Computed values

InKTe$_{2}$ (I4/mcm) by HSE06 => calculated smallest valence-to-conduction band separation at the same k-point 2.07 eV, calculated fundamental gap including spin–orbit effects 1.64 eV, mass density 4.79 g/cm3, E$_{compound}$ − E$_{competing}$ phases -64 meV/atom
CrMgO$_{4}$ (Cmcm) by r2SCAN+U => magnetization M 0.0 μ_B/atom
AuPtEr$_{2}$ (Pmc2$_{1}$) by r2SCAN => bulk elastic modulus 108 GPa
WTeS (P-3m1) by Boltzmann equation in r2SCAN+D4 => relative coherence contribution to the lattice thermal conductivity at room temperature (BTE, r2SCAN) 0.00 %, orientation-averaged phonon thermal conductivity at room temperature from r²SCAN Boltzmann transport calculations 29.79 W/m-K, average frequency-normalised phonon broadening at room temperature from r2SCAN including dispersion interactions 0.2 %, minimum over directions of the lattice thermal conductivity (LTC) at room temperature using r²SCAN with a dispersion correction 1.36 W/m-K, lattice thermal conductivity anisotropy ratio κ$_{max}$/κ$_{min}$ at room temperature (BTE, r2SCAN) 32.36
AlMg$_{4}$Sc$_{3}$ (Immm) by r2SCAN => electrical resistivity of a square nanowire 8 nm wide at room temperature (r2SCAN, with any SOC correction) 40.8 μΩ·cm, Drude relaxation time at room temperature (r2SCAN, with any spin-orbit correction) 16.2 fs, r2SCAN Ziman electron-phonon resistivity at 77 K, SOC-corrected where applicable 3.97 μΩ·cm, r2SCAN plasma energy including any spin-orbit correction 3.29 eV, relative increase in electron-phonon resistivity with temperature at room temperature in r²SCAN (spin-orbit correction included, if any) 0.370 % per K, resistivity anisotropy ρ$_{max}$/ρ$_{min}$ 1.61
AlInS$_{3}$ (P6$_{1}$) by r2SCAN+rVV10, without spin-orbit coupling, over all directions => conduction-band effective mass 0.77 mₑ
Al$_{3}$LuC$_{3}$ (P6$_{3}$/mmc), wavelength: 670, thickness: 2500, diameter: 30, bias: 5, gap: HSE06, bands: semilocal, permittivity: 25 by a photodiode's simulation (drift-diffusion from r2SCAN+rVV10 and HSE06, with an input set by hand) (remark: with an input set by hand; for evenly absorbed light, since the calculation absorbs none) => bandwidth (BW) as a photodiode 6.32 GHz, saturation current density J$_{sat}$ 1807.4 A/cm²
Cu2InBS4 (I-4), temperature: 300, mass of: B, mass: 27.0 by Boltzmann equation in r2SCAN, with B's mass set to 27 => Tr(κ$_{ph}$)/3 at room temperature from the phonon Boltzmann equation at the r2SCAN level, with one atomic species assigned a different mass 4.15 W/m-K, lattice thermal conductivity along the most conductive direction at room temperature (BTE, r2SCAN, atomic mass of one element changed) 4.16 W/m-K, lattice thermal conductivity along the least conductive direction at room temperature (BTE, r2SCAN, one element's atomic mass modified) 4.13 W/m-K, r2SCAN-BTE phonon thermal conductivity anisotropy factor (highest/lowest direction) at room temperature after changing the atomic mass of one element 1.01, direction-averaged κ$_{L}$ at room temperature without isotope scattering (r2SCAN phonon BTE, modified atomic mass for one element) 4.18 W/m-K, mean relative phonon linewidth at room temperature (BTE, r2SCAN, one element's mass changed) 3.55 %
GaNi$_{6}$Cr (P4/mmm) by r2SCAN => magnetization M 0.2 μ_B/atom
Si$_{2}$Te (Cmcm) by rev-vdW-DF2 => mass density 3.94 g/cm3, E$_{compound}$ − E$_{competing}$ phases 45 meV/atom, DOS at E$_{F}$ 0.17 per eV per atom
galena (PbS) (Fm-3m), (110) surface by r2SCAN+rVV10 => surface energy per unit area 0.5 J m-2
Sc$_{2}$GeTe$_{4}$ (C2/m) by r2SCAN => volume per atom 30 Å^3/atom
Al$_{2}$Ca$_{3}$O$_{6}$ (R3) by PBE0 => total (electronic + ionic) dielectric constant 12 [experiment: Al2Ca3O6 (Pa-3): static permittivity 14.5 (ceramic, microwave frequency, sintered at 1425 C)]
Zn$_{2}$Cd$_{2}$Te$_{3}$Se (C2) by phonons at Γ and the response to a field (r2SCAN+rVV10) => AMSET input static dielectric constant ε$_{0}$ 10.5, effective energy of the polar optical phonons 23 meV
Cd$_{2}$MgTe$_{3}$ (Cc) by HSE06 with spin-orbit coupling => calculated VBM–CBM gap 1.9 eV
FeMn$_{7}$(111) surface (Im-3m) by r2SCAN => surface energy per unit area 1.9 J m-2